Computed values

Task: estimate the DFT (r2SCAN) result for Cd at an interstitial site (Cd_i) in CuPd3Ca4 (Pmm2).
Answer: net cell magnetic moment change ΔM for one added Cd atom 0.00 Bohr magnetons

Task: estimate the DFT (r2SCAN) result for Mo4Sm2BaO16 (C2/c).
Answer: average volume per atom 14.2 Å3/atom

Task: estimate the DFT (r2SCAN) result for Mn3Ge2 (R-3m).
Answer: formation energy of the most stable exchange antisite pair 1.68 eV

Task: estimate the r2SCAN+rVV10 result for a (102)-oriented surface of Bi2SnAl4Te (I-42m).
Answer: E_surf 0.64 J/m^2

Q: What does r2SCAN+rVV10 give for InSm2Te (Cmcm)?
A: The average volume per atom is 30.0 Å3/atom.

Task: estimate the hybrid DFT (HSE06) result for GaNaO2 (Pna21).
Answer: computed smallest valence-to-conduction band separation at the same k-point 4.66 eV

Q: What does hybrid DFT (HSE06) give for Gd16Bi15SbO48 (R3)?
A: The computed SOC-corrected band gap is 3.63 eV.

Q: What does DFT (r2SCAN) give for In15Ir32ScB32 (C2/m)?
A: The enthalpy of formation is -0.26 eV per atom.

Q: What does DFT-PBEsol give for MoMg7Pr24 (P4/mmm)?
A: The average volume per atom is 30.5 Å3/atom.

Q: What does DFT (r2SCAN) give for a neutral In vacancy (V_In) in InAu2Sc (Fm-3m) (In-rich)?
A: The formation energy E_f is 1.28 eV.

Q: What does r2SCAN+rVV10 give for ordered Hf0.5Zr0.5Tc (Fm-3m)?
A: The shear modulus of elasticity is 78 GPa and the Young's modulus E is 207 GPa.

Q: What does HSE06 with independent particles give for Mg2GeS4 (Pnma) (wavelength: 589)?
A: The optical absorption coefficient at 589 nm (HSE06 bands) is 0 per μm, the ε∞ (HSE06-IPA) is 4.94 and the Abbe number νd calculated with HSE06 bands is 20.8.